First-principles data

Sr₂ScSbO₆ (space group No. 14)
functional: DFT-r2SCAN
magnetic moment per atom: 0.0 Bohr magnetons per atom

Rb₂CrCl₄ (space group No. 136)
functional: r2SCAN+rVV10
magnetic moment per atom: 0.0 Bohr magnetons per atom